[rev-vdW-DF2] C substituting for Se in free-standing monolayer 2H-WSe2 (remark: a lower bound, as the guest's own compounds aren't counted; not checked against measurements): formation energy for q = 0, W-rich, with μ_C set by graphite = 2.17 eV, formation energy for q = 0, Se-rich, with μ_C set by graphite = 2.91 eV